Computed values

[CAM-B3LYP] ordered Ba0.5Sr0.5TiO3 (Fm-3m), geometry optimized with r2SCAN: calculated band gap Eg = 6.3 eV; vs experiment: Ba0.5Sr0.5TiO3 (alloy, Pm-3m): optical gap = 3.96 eV (film)